Computed values

trigonal ordered In0.75Ga0.25Se (P3m1)
functional: PET-OMat-S+D3(BJ) (machine-learned potential)
K0: 27 GPa

orthorhombic ordered Mg0.5Zn0.25Cd0.25S0.75Se0.25 (Amm2)
functional: GGA-PBEsol
K0: 59 GPa

orthorhombic iridium gallium oxide (IrGa2O6) (Pnnm)
functional: MACE-MPA-0 (machine-learned potential)
K0: 97 GPa

Ti5Ni7 (P-3m1)
functional: MEAM (force field)
K0: 155 GPa

monoclinic Mg2Y2Pd8SnPb3 (Cm)
functional: SevenNet-0 (machine-learned potential)
K0: 89 GPa

tetragonal Sc-Hf-Ga compound Sc2HfGa (P4/mmm)
functional: PET-MAD-S 1.6 (machine-learned potential)
K0: 76 GPa

CsRbPdH4 (P-4n2)
functional: SevenNet-l3i5 (machine-learned potential)
K0: 11 GPa

tetragonal Zr-Hg compound ZrHg (P4/mmm)
functional: MACE-MPA-0 (machine-learned potential)
K0: 98 GPa